Computed values

When an extra Mo atom in amorphous GeSe2 (charge 0, mean over cells) is calculated with PBEsol on r²SCAN geometries (remark: not checked against measurements; a learned potential made the glass; the guest binds to a flaw of the glass in some cells; a lower path may be missing; a saddle is unconfirmed), the barrier to migrate 10 Å from its lowest site is 2.79 eV.

We ran rev-vdW-DF2 on SiHI2 adspecies on the Si termination of tetragonal MoSi2(112) (remark: this method missed its lab check; some starts fell apart, so it may be short-lived) and found that its formation energy (against HI(g), SiH4(g) and H2(g)) is -2.67 eV.

When F substituting for one Mo atom at a depth of 4.1 Å in Si-terminated Mo3Si(110) is calculated with r²SCAN+rVV10 on rescaled rev-vdW-DF2 geometries (remark: the same calculation in rev-vdW-DF2 missed its lab check on pure metals), the substitution energy (F taken from gaseous HF minus ½ H2, Mo returned to solid Mo) is 3.49 eV.

We ran a collision-limit estimate on ωB97M(2)//PBE0-D3(BJ) on the gas-phase reaction SiH4 → SiH3 + H (remark: not checked against measurements) and found that its log10 of an upper bound on the high-pressure rate constant in s⁻¹ (200 °C) is -25.3, its log10 of an upper bound on the high-pressure rate constant in s⁻¹ (300 °C) is -17.9 and its log10 of an upper bound on the high-pressure rate constant in s⁻¹ (400 °C) is -12.6.

When the Cu(111) (fcc)/ZrAl(001) (CrB-type) contact (from bottom to top, interface supercell of 20:6 surface cells, strain no more than 1.1%, close-packed rows 2° off those of the crystal before) is calculated with r2SCAN (remark: this method missed its lab check; an idealized interface), the work of adhesion (between the lower Cu and the upper ZrAl) is 2.83 J/m².

We ran transition-state theory on r²SCAN+rVV10 (no better than guessing on published processes) on the initial uptake of MoCl5 after the inhibitor butylphosphonic acid (100 Pa; a layer with a one-molecule gap in each cell wherever it stays) on bare C54-TiSi2(001) surface relative to amorphous SiO2 (OH density 4.1 nm⁻²) (precursor partial pressure 10 Pa) (remark: this method missed its lab check on sticking probabilities; first steps on ideal surfaces, not a film's selectivity; one patch of a glass that a learned potential made; the slab has a lower form; this approach missed its lab check on selectivity) and found that its log10 of the uptake rate on TiSi2(001) over that on SiO2 (250 °C) is 0.9.

We ran r²SCAN on r²SCAN+rVV10 geometries on a Si atom (bonded to 4 O, and to O of the surface) of intact adsorbed Si(OEt)4 on OH-terminated amorphous InGaZnO4 (6.9 OH nm⁻²) (adsorption density 0.86 nm⁻²) (remark: one small patch, and a learned potential made the glass; the surface is metastable, as it has a lower form; partly dissociated, with a bond stretched by over 18%; a bond of the surface opens) and found that its Bader charge of Si (ground state) is 3.21 e, its Bader charge of Si (with the core hole, counting its charge) is 3.35 e and its adsorbate's gain of Bader electrons with the core hole (which overstates the charge transfer) is 0.26.

We ran PBEsol on Si substituting for Al at the Σ7 (321)[-111] symmetric tilt grain boundary in CsCl-type RuAl (solute concentration at the boundary of 1 atom/1.00 nm²) (remark: not checked against measurements) and found that its segregation energy from a substitutional site in bulk RuAl (negative if bound) (most stable site) is -0.23 eV.

We ran r²SCAN+rVV10 on MeOH adsorbed on bare α-quartz SiO2(0001), closed by siloxane bridges (molecularly adsorbed at 0.70 per nm²) and found that its net Bader charge on the adsorbate is -0.01 e and its vacuum level shift on adsorption is 0.21 eV.

We ran r²SCAN+rVV10 on SiMe2(NMe2)2 adsorbed on bare β-Mo2N(001) (molecularly adsorbed at 0.69 per nm²) (remark: this method missed its lab check; the surface is metastable, as it has a lower form) and found that its adsorption energy (negative if bound) is -2.06 eV.

We ran r²SCAN+rVV10 on the band of the bend of OH bonded to Si (3 modes per cell) at the reacting site before the step O-H* + SiMe3(NMe2) → O-SiMe3* + HNMe2 on OH-terminated 4H-SiC(0001) (one OH per surface Si atom) (in-plane cell area of 1.0 nm²) (remark: not checked against measurements; an idealized termination) and found that its infrared intensity (per cell, field normal to the surface) is 110 km/mol.

When carbon replacing oxygen (CO) in monoclinic gallium oxide (4i lattice site, nearest-neighbour shell of 3 Ga atoms, mean separation 1.87 Å) is calculated with r2SCAN, the distance from the C atom to its nearest neighbour, O (charge +1) is 1.44 Å, the displacement of the C atom from the lattice site (charge +1) is 0.73 Å, the distance from the C atom to its nearest neighbour, O (charge 0) is 1.57 Å, the displacement of the C atom from the lattice site (charge 0) is 0.60 Å, the distance from the C atom to its nearest neighbour, Ga (charge -1) is 1.87 Å and the displacement of the C atom from the lattice site (charge -1) is 0.07 Å.

When a surface Si atom (bonded to N and 2 Si, and to F of the adsorbate; 1.6 Å below the adsorbate-free surface's top heavy atom) beside reacted F2 (split into 2 × F (on Si)) on Si(100)(2×1) with 0.5 ML NH2 and 0.5 ML H paired on each dimer, with NH2 confined to one side of the row (adsorption density 0.85 nm⁻²) is calculated with r²SCAN+rVV10 (remark: other products may be lower), the bond length Si-N is 1.70 Å, the bond length Si-Si is 2.34 Å and the bond length Si-F (to the adsorbate) is 1.62 Å.

When the unimolecular decomposition of RhF(CO)3(g) to Rh(CO)3(g) and F(g) is calculated with PBE0-D3(BJ)//ωB97X-D3(BJ) (remark: not checked against measurements), the bond dissociation energy at 0 K is 4.14 eV.

When a hafnium vacancy (VHf) in monoclinic hafnium oxide (net magnetization 0 μB (q = -2), 1 μB (q = -3), metastable geometry for q = -3) is calculated with r2SCAN (remark: one charge is never the lowest (negative U); this method missed its lab check), the transition level above valence band (-2/-3) is 1.36 eV and the transition level below conduction band (-2/-3) is 3.22 eV.

When the cleavage of the Si–H bond in the Si(SiH3)(SnH3)(OH)–H cluster model of SiGeSn by OH⁻ in aqueous solution (3 additional explicit water molecules, 1 M etchant, associative mechanism) is calculated with LC-ωPBE-D3(BJ)/SMD//B3LYP-D4 (remark: this method missed its lab check), the Gibbs energy of the reactant complex relative to the separated reactants (25 °C) is -13.0 kJ/mol, the Gibbs energy of the first transition state relative to the separated reactants (Si-O forms, 25 °C) is 40.8 kJ/mol, the Gibbs energy of the first intermediate relative to the separated reactants (adduct, 25 °C) is 22.3 kJ/mol, the Gibbs energy of the second transition state relative to the separated reactants (Si-H breaks, 25 °C) is 46.8 kJ/mol, the Gibbs energy of the second intermediate relative to the separated reactants (with the bond broken and a new group on the center, 25 °C) is 28.2 kJ/mol and the Gibbs energy of the product complex relative to the separated reactants (25 °C) is -74.4 kJ/mol.

When Si on As's site in zinc-blende GaAs [F-43m] (in its lowest form at each charge) is calculated with HSE06, the relaxation volume (charge -1, Fermi level at the valence band top) is -0.7 Å³, the relaxation volume (charge -1, Fermi level at the conduction band bottom) is -19.5 Å³, the slope of the formation energy with tensile biaxial strain in the (001) plane (charge -1, Fermi level at the valence band top) is 4 meV/% and the slope of the formation energy with tensile strain under uniaxial stress along [110] (charge -1, Fermi level at the valence band top) is 2 meV/%.

When monoclinic (P21/c) HfO2 with Ce on 12.5% of the cation sites, with the dopants clustered on neighbouring sites (stress-free, Hf28Ce4O64 cell) is calculated with r²SCAN+rVV10, the mean Bader charge of Ce is 2.41 e, the mean Bader charge of Hf is 2.72 e and the mean Bader charge of O is -1.34 e.

When aluminum replacing lanthanum (AlLa) in hexagonal lanthanum oxide [P-3m1] (global-minimum configuration found for each charge state) is calculated with HSE06 (remark: not checked against measurements), the relaxation volume (charge 0) is -2.9 Å³, the slope of the formation energy with tensile biaxial strain in the (001) plane (charge 0) is 217 meV/% and the slope of the formation energy with tensile strain under uniaxial stress along [100] (charge 0) is 37 meV/%.

When a single O adatom on the bare Ti termination of TiN(111) is calculated with rev-vdW-DF2 (remark: the program warned about an electronic state), the distance to the nearest Ti atom (at the easiest hop's saddle) is 1.89 Å, the height above the clean surface's outermost atom (at the easiest hop's saddle) is 1.28 Å, the Bader charge (at the easiest hop's saddle) is -1.18 e and the magnitude of its Hirshfeld spin moment (at the easiest hop's saddle) is 0.00 μB.

When the SiHN(C(CH3)(NCH3))(CH3) adsorbate on the Co(0001) slab is calculated with r²SCAN+rVV10//rev-vdW-DF2 (remark: the same calculation in rev-vdW-DF2 missed its lab check), the formation energy (against CH4(g), NH3(g), SiH4(g) and H2(g)) is 2.80 eV.

When BF3 on an amorphous Al2O3 film surface with [OH] = 7.2 nm⁻² (molecularly adsorbed at 0.90 per nm²) is calculated with rev-vdW-DF2//r²SCAN+rVV10 (remark: not checked against measurements; one small patch, and a learned potential made the glass; the surface is metastable, as it has a lower form; a bond of the surface opens), the adsorption energy (negative if bound) is -1.49 eV.

When HfCl4 adsorbate on a bare β-Si3N4(10-10) slab (molecularly adsorbed at 0.76 per nm²) is calculated with HSE06-D3//r²SCAN+rVV10 (remark: not checked against measurements; partly dissociated, with a bond stretched by over 18%; at best metastable, as a reacted form is lower in r2SCAN+rVV10), the adsorption energy (negative if bound) is -2.33 eV.

We ran LC-ωPBE-D3(BJ)/SMD//B3LYP-D4 on Si–N bond scission by aqueous HF/CH3COOH in the SiN_x model cluster Si(NH2)3-N(SiH3)2 (microsolvated by 3 additional H2O, c(preassociated etchant) = 1 mol/L, associative path) (remark: this method missed its lab check) and found that its Gibbs energy of the reactant complex relative to the separated reactants (25 °C) is -11.9 kJ/mol, its Gibbs energy of the first transition state relative to the separated reactants (Si-F forms, 25 °C) is 3.2 kJ/mol, its Gibbs energy of the first intermediate relative to the separated reactants (adduct, 25 °C) is -50.0 kJ/mol, its Gibbs energy of the second intermediate relative to the separated reactants (adduct, 25 °C) is -64.9 kJ/mol, its Gibbs energy of the third transition state relative to the separated reactants (Si-O forms, 25 °C) is -36.9 kJ/mol and its Gibbs energy of the third intermediate relative to the separated reactants (adduct, 25 °C) is -55.4 kJ/mol.